Computed values

With a mean-field microkinetic model on optB88-vdW//rev-vdW-DF2 (worse than guessing on published processes), we obtain for ruthenium deposition on the (101̄1) face of ruthenium by thermal ALD with successive exposures to Ru(2,4-dimethylpentadienyl)(EtCp) and CH₃OH (doses: 10 Pa for 2 s then 100 Pa for 10 s, with 5 s purges, dmpd: 2,4-dimethylpentadienyl) (remark: this model missed its lab check; the model has no sink for the precursor's carbon, so any that stays limits growth; no growth of Ru, with solid C favoured; that may be false, as this functional puts deposition too far uphill; not yet steady) a net Ru gain per ALD cycle at a substrate temperature of 400 °C of 0.00 atoms/nm². With a mean-field microkinetic model on optB88-vdW//rev-vdW-DF2 (worse than guessing on published processes), we obtain for thermal ALD of RuSi on Ru/Si-terminated CsCl-type RuSi(110) from Ru(Me-amd)2(CO)2, then Si3H8 (doses: 10 Pa for 2 s then 100 Pa for 10 s, with 5 s purges, Me-amd: N,N'-dimethylacetamidinate) (remark: this model missed its lab check; growth from the precursor alone may be false; the model has no sink for the precursor's carbon, so any that stays limits growth; saturation is unsure, as dense layers rebuild the surface; no growth of RuSi, with solid Si3N4 favoured; that may be false, as this functional puts deposition too far uphill) a net Ru gain per ALD cycle at a substrate temperature of 300 °C of 0.012 atoms/nm² and a net Si gain per ALD cycle at a substrate temperature of 300 °C of 0.018 atoms/nm².